Computed values

monoclinic HfO2 [P21/c], Sr on Hf's site next to interstitial Cu, charge +2, spin 1/2, about C1 symmetry, nucleus: O with 2 Hf at 2.04 to 2.08 Å, 1 O at 2.09 Å and 1 Sr at 2.37 Å, with the most spin by r2SCAN on HSE06 geometries => ¹⁷O quadrupolar coupling constant CQ -8.70 MHz, Voronoi spin population of the atom 0.539 electrons